With DFT-LDA, we obtain for Cu2Pt [C2/m] (+3% biaxial strain in the (001) plane, other dimensions held) a density of states N(E) averaged over approximately E_F ± 0.2 eV of 0.420 states/eV per atom, a strain energy of 31.29 meV per atom and an average in-plane normal stress (+ tensile, − compressive) of 12.51 GPa.